* NO adsorbed on Rh(111) precovered with 9.9 CO per nm², 1.01 nm² cell: rev-vdW-DF2 net atoms-in-molecules (AIM) charge of the adsorbate -0.38 e, adsorption-induced work function shift Δφ -0.09 eV, highest adsorbate normal-mode frequency (harmonic approximation) 1542 cm^-1
* adsorbed HCOOH on Mo(110) with preadsorbed CH2CHCHCH2 at 1.8 per nm², supercell area of 1.12 nm²: rev-vdW-DF2 (remark: the layer has a lower arrangement that the search missed) net atoms-in-molecules (AIM) charge of the adsorbate -1.06 e, adsorption-induced work function shift Δφ -0.23 eV, highest adsorbate normal-mode frequency (harmonic approximation) 3465 cm^-1
* adsorbed NH2NH on Ru(0001) with preadsorbed CO at 9.8 per nm², supercell area of 1.02 nm²: rev-vdW-DF2 net atoms-in-molecules (AIM) charge of the adsorbate -0.09 e, adsorption-induced work function shift Δφ -0.51 eV, highest adsorbate normal-mode frequency (harmonic approximation) 3304 cm^-1
* RuCl2(CO)2 adsorbed on the Al/Ru termination of RuAl(110): rev-vdW-DF2 net atoms-in-molecules (AIM) charge of the adsorbate -2.46 e, adsorption-induced work function change at a coverage of one adsorbate per 1.01 nm² 0.32 eV, highest adsorbate normal-mode frequency (harmonic approximation) 1493 cm^-1
* adsorbed NH2NH on Ir(111) with preadsorbed CH2CHCH2 at 2.9 per nm², supercell area of 1.03 nm²: rev-vdW-DF2 (remark: the layer rearranges into a higher form than its reference, and a lower one may exist) net atoms-in-molecules (AIM) charge of the adsorbate -0.16 e, adsorption-induced work function shift Δφ -0.21 eV, highest adsorbate normal-mode frequency (harmonic approximation) 3348 cm^-1
* Al(CH2CHCH2)Cl adsorbed on Al-terminated Ni2Al3(10-11): rev-vdW-DF2 net atoms-in-molecules (AIM) charge of the adsorbate -1.66 e, adsorption-induced work function change at a coverage of one adsorbate per 1.21 nm² 0.30 eV, highest adsorbate normal-mode frequency (harmonic approximation) 3013 cm^-1
* SiH4 on Si-terminated NbSi2(10-12) with 9.1 Cl atoms per nm² preadsorbed, supercell area of 1.53 nm²: rev-vdW-DF2 (remark: the surface itself rearranges; an adsorbed state may be short-lived; the layer has a lower arrangement that the search missed; the search may have missed a lower arrangement of the layer; may include a further rebuilding of the surface) net atoms-in-molecules (AIM) charge of the adsorbate 0.01 e, adsorption-induced work function shift Δφ -0.03 eV, highest adsorbate normal-mode frequency (harmonic approximation) 2186 cm^-1
* PH3 adsorbed on bare rutile GeO2(110), coverage 0.93 per nm², intact: r2SCAN+rVV10 net QTAIM charge of the adsorbate 0.31 e, change in vacuum level on adsorption -1.13 eV
* HF adsorbed on Si-terminated Mo3Si(110) precovered with 17.7 F per nm², 1.35 nm² cell: rev-vdW-DF2 (remark: the surface itself rearranges) net atoms-in-molecules (AIM) charge of the adsorbate 0.00 e, adsorption-induced work function shift Δφ 0.31 eV, highest adsorbate normal-mode frequency (harmonic approximation) 3858 cm^-1
* adsorbed CH3 on CoSi(100) (mixed Co/Si termination, Co precoverage 20.5 nm⁻²), supercell area of 1.17 nm²: rev-vdW-DF2 net atoms-in-molecules (AIM) charge of the adsorbate -0.30 e, adsorption-induced work function shift Δφ -0.18 eV, highest adsorbate normal-mode frequency (harmonic approximation) 3012 cm^-1
* adsorbed Al(C2H5)3 on the Al-terminated (001) surface of θ-CuAl2 with a hexafluoroacetylacetonate (hfac) precoverage of 2.2 per nm², 1.83 nm² cell, hfac: hexafluoroacetylacetonate: rev-vdW-DF2 (remark: the layer rearranges into a lower form than its reference; the search may have missed a lower arrangement of the layer) net atoms-in-molecules (AIM) charge of the adsorbate 0.05 e, adsorption-induced work function shift Δφ -0.09 eV, highest adsorbate normal-mode frequency (harmonic approximation) 3002 cm^-1
* SiH3N(CH3)2 on Si-terminated CoSi2(111) with 9.0 Cl atoms per nm² preadsorbed, supercell area of 1.12 nm²: rev-vdW-DF2 (remark: the surface itself rearranges; may include a further rebuilding of the surface) net atoms-in-molecules (AIM) charge of the adsorbate 0.17 e, adsorption-induced work function shift Δφ -0.58 eV, highest adsorbate normal-mode frequency (harmonic approximation) 3010 cm^-1
* BCl3 on Si(111) whose top Si atoms each carry one F, molecular adsorbate, areal density 0.87 nm⁻²: r2SCAN+rVV10 (remark: an idealized termination; at best metastable, as a reacted form is lower in r2SCAN+rVV10) net QTAIM charge of the adsorbate 0.02 e, change in vacuum level on adsorption -0.01 eV
* HF adsorbed on the silicon-terminated (112) face of tetragonal MoSi2 already covered with 9.7 fluorine atoms per square nanometer, supercell area of 1.24 nm²: rev-vdW-DF2 (remark: the surface itself rearranges; may include a further rebuilding of the surface) net atoms-in-molecules (AIM) charge of the adsorbate -0.01 e, adsorption-induced work function shift Δφ -0.10 eV, highest adsorbate normal-mode frequency (harmonic approximation) 3686 cm^-1
* SiH3Cl adsorbed on the N(CH3)2-precovered Si-terminated TaSi2(10-12) surface (3.9 N(CH3)2/nm²), supercell area of 1.53 nm²: rev-vdW-DF2 (remark: a pose with a barely broken bond is lower; an adsorbed state may be short-lived) net atoms-in-molecules (AIM) charge of the adsorbate -0.01 e, adsorption-induced work function shift Δφ 0.21 eV, highest adsorbate normal-mode frequency (harmonic approximation) 2199 cm^-1
* CF2 adsorbed on GaAs(100)-(2×2), ending in As dimers with one H each, coverage 0.78 per nm², intact: r2SCAN+rVV10 (remark: at best metastable, as a reacted form is lower in r2SCAN+rVV10; a bond of the surface opens) net QTAIM charge of the adsorbate -0.79 e, change in vacuum level on adsorption 0.18 eV